Computed values

Formula & Space group & System & Theory & Surface energy [J/m²] \\
\hline
Sc4Bi2O & I4/mmm & (001) surface & r2SCAN & 0.52 \\
cubic InSrBaSbO$_6$ & No. 216 & (1 1 0) surface & r2SCAN & 1.52 \\